First-principles data

PtAl (space group P213), free-standing 0.8 nm diameter [110] nanowire, 24 atoms per repeat, as Al12Pt12, 300 K, current along the wire | r²SCAN (remark: not checked against measurements) | ballistic Landauer conductance: 2.84 G₀ | ballistic conductance per unit area: 0.437 ×10¹⁵ S/m² | specific ballistic conductance (G/A) divided by its bulk value: 2.23 | σ/σ$_{bulk}$ (same constant τ): 1.10
RhAl (space group Pm$\bar{3}$m, #221), free-standing 0.57 nm diameter [111] nanowire, 10 atoms/cell, cell formula Al$_5$Rh$_5$, 300 K, I ∥ wire axis | RPBE on rescaled r²SCAN geometries (remark: not checked against measurements; gapped, so only thermal carriers conduct and the value is very unsure) | ballistic Landauer conductance: 1.07 G₀ | ballistic conductance per unit area: 0.316 ×10¹⁵ S/m² | specific ballistic conductance (G/A) divided by its bulk value: 0.741 | σ/σ$_{bulk}$ (same constant τ): 0.260
NbP (space group I4$_1$md, #109), free-standing 0.99 nm diameter [100] nanowire, 16 atoms/cell, cell formula Nb$_8$P$_8$, 300 K, I ∥ wire axis | r²SCAN (remark: not checked against measurements; magnetic here, unlike the bulk, perhaps spuriously) | ballistic Landauer conductance: 2.92 G₀ | ballistic conductance per unit area: 0.294 ×10¹⁵ S/m² | specific ballistic conductance (G/A) divided by its bulk value: 4.88 | σ/σ$_{bulk}$ (same constant τ): 2.52 | majority-spin ballistic conductance fraction G$_{maj}$/(G$_{maj}$ + G$_{min}$): 66 %
NiSi$_2$ (space group Fm$\bar{3}$m, #225), free-standing 1.97 nm diameter [110] nanowire, 89 atoms/cell, cell formula Ni$_{30}$Si$_{59}$, 300 K, I ∥ wire axis | PBEsol on rescaled r²SCAN geometries (remark: not checked against measurements; the k-mesh may miscount a channel) | ballistic conductance at -0.2 eV relative to the Fermi level: 18.3 G₀ | ballistic conductance at -0.1 eV relative to the Fermi level: 20.2 G₀ | ballistic conductance at +0.1 eV relative to the Fermi level: 18.7 G₀ | ballistic conductance at +0.2 eV relative to the Fermi level: 22.2 G₀
Rh (space group Fm$\bar{3}$m, #225), free-standing 0.43 nm diameter [100] nanowire, periodic cell of 4 atoms, current parallel to the wire, at 300 K | r²SCAN (remark: not checked against measurements; magnetic here, unlike the bulk, perhaps spuriously) | ballistic conductance at -0.2 eV relative to the Fermi level: 3.30 G₀ | ballistic conductance at -0.1 eV relative to the Fermi level: 3.44 G₀ | ballistic conductance at +0.1 eV relative to the Fermi level: 4.04 G₀ | ballistic conductance at +0.2 eV relative to the Fermi level: 3.84 G₀
Al$_3$Sc (space group Pm$\bar{3}$m, #221), free-standing 1.68 nm diameter [111] nanowire, 92 atoms/cell, cell formula Al$_{69}$Sc$_{23}$, 300 K, I ∥ wire axis | PBEsol on rescaled r²SCAN geometries (remark: not checked against measurements; the k-mesh may miscount a channel) | ballistic conductance at -0.2 eV relative to the Fermi level: 6.50 G₀ | ballistic conductance at -0.1 eV relative to the Fermi level: 5.88 G₀ | ballistic conductance at +0.1 eV relative to the Fermi level: 5.26 G₀ | ballistic conductance at +0.2 eV relative to the Fermi level: 5.62 G₀
Ru (space group P63/mmc), free-standing 0.99 nm diameter [0001] nanowire, 24 atoms per repeat, 300 K, current along the wire | r²SCAN (remark: not checked against measurements; magnetic here, unlike the bulk, perhaps spuriously; functionals differ widely on its moments) | ballistic conductance at -0.2 eV relative to the Fermi level: 7.90 G₀ | ballistic conductance at -0.1 eV relative to the Fermi level: 7.61 G₀ | ballistic conductance at +0.1 eV relative to the Fermi level: 6.48 G₀ | ballistic conductance at +0.2 eV relative to the Fermi level: 8.54 G₀
NiAl (space group Pm$\bar{3}$m, #221), free-standing 1.49 nm diameter [111] nanowire, 74 atoms/cell, cell formula Al$_{37}$Ni$_{37}$, 300 K, I ∥ wire axis | RPBE on rescaled r²SCAN geometries (remark: not checked against measurements) | ballistic conductance at -0.2 eV relative to the Fermi level: 13.8 G₀ | ballistic conductance at -0.1 eV relative to the Fermi level: 18.5 G₀ | ballistic conductance at +0.1 eV relative to the Fermi level: 18.3 G₀ | ballistic conductance at +0.2 eV relative to the Fermi level: 16.7 G₀